Calculated properties

Calculations on Y2GeSiO7 in Pm (-2% biaxial strain in the (001) plane) with MACE-MPA-0 (machine-learned potential) yield a ΔE vs. the undeformed cell of 6.977 meV/atom and an average in-plane normal stress (+ tensile, − compressive) of -4.117 GPa. Calculations on rhombohedral AgBiSe2 in R-3m (+3% uniaxial deformation along [0001], cell otherwise fixed) with MACE-MPA-0 (machine-learned potential) yield a ΔE vs. the undeformed cell of 4.591 meV/atom and a tension-positive uniaxial stress of 1.896 GPa.